FePt₅Zn₄ (P4/mmm), (1 0 1) slab, 11.1 Å film by optB88-vdW (remark: doubtful: it includes the strain energy of another functional's geometry) => specific surface energy 2.2 J m⁻²
Ti₃Ir₃Si₂Ge (P6̄) by r2SCAN => D(E) averaged from about 0.4 eV below to about 0.4 eV above E_F 0.611 states/eV per atom
Ti₄SnBiN₂ (P6̄m2), neutral titanium vacancy defect (Vac(Ti)) (site 1 of 2), 32-atom cell, from the pure elements by LDA (remark: doubtful: it includes the strain energy of another functional's geometry) => ΔE_f 2.4 eV
Ta2NbWS8 (P-6m2), neutral H interstitial, 36-atom cell by r2SCAN => D(E) averaged from about 0.4 eV below to about 0.4 eV above E_F 0.415 states/eV per atom